Calculated properties

* the gas-phase protolysis TiCpCl2F + HF → TiCpClF2 + HCl: ωB97X-D3(BJ) interatomic distance R(Ti-F) of the newly created bond in the first product 1.77 Å, Mayer bond order between the newly bonded Ti and F atoms in the first product 0.97, Hirshfeld charge of Ti in the first product 0.51 e, H-Cl distance (new bond, second product) 1.28 Å, H–Cl Mayer bond order in the second product (new bond) 0.99